Calculations on Cd-site Cr in zinc blende CdS in F-43m, no. 216 (1-in-16 replacement) with HSE06 yield a net spin moment of the cell of 4 μB and a largest spin moment on one atom of 3.623 μB.
With r2SCAN+rVV10, we obtain for Zn-site P in kesterite-type Cu2ZnGeS4 (1-in-5 replacement) a net spin moment of the cell of 1 μB and a largest spin moment on one atom of 0.285 μB.
Calculations on S-site P in Lu2S2Te in Immm, no. 71 (1-in-10 replacement) with MGGAC yield a net spin moment of the cell of 0.996 μB and a largest spin moment on one atom of 0.282 μB.
Calculations on Sb substituting for Si in SiWO5 in C2/c (1 in 4) with r²SCAN yield a net spin moment of the cell of 1 μB and a largest spin moment on one atom of 0.106 μB.
With r2SCAN+rVV10, we obtain for Fe-site Ir in L12 FePd3 (1-in-8 replacement) (remark: doubtful) a net spin moment of the cell of 33.44 μB.
Calculations on a neutral Cs self-interstitial in Cs2SeCl6 in Fm-3m, no. 225 (calculated in a cell of 36 atoms) with r2SCAN+D3(BJ)-ATM yield a net spin moment of the cell of 1 μB and a largest spin moment on one atom of 0.424 μB.
With PBEsol, we obtain for O-site F (site 1 of 3) in Sr2GeO4 in Ama2, no. 40 (1-in-24 replacement) a net spin moment of the cell of 1 μB and a largest spin moment on one atom of 0.123 μB.
Calculations on a neutral vacant As site in KCaAs in P4/nmm, no. 129 (calculated in a cell of 24 atoms) with LDA yield a net spin moment of the cell of 0.987 μB and a largest spin moment on one atom of 0.066 μB.